Within HISS+SOC, Ag₄LiI₅ (space group R-3m) is found to have a calculated E_gap of 2.35 eV.